HISS run on germanium vacancy (V_Ge) near the interface of SiO₂ with (110)-oriented Si₀.₇₅Ge₀.₂₅ biaxially strained to match silicon, 2.9 Å into the Si0.75Ge0.25 from interface 1, at a site bonded to 1 Ge + 3 Si (remark: one site in one model; shallow levels aren't counted) finished: thermodynamically stable charge state for EF at the Si₀.₇₅Ge₀.₂₅ valence band maximum = 0.00 e, stable charge state for the Fermi level at the Si₀.₇₅Ge₀.₂₅ conduction band minimum = -2 e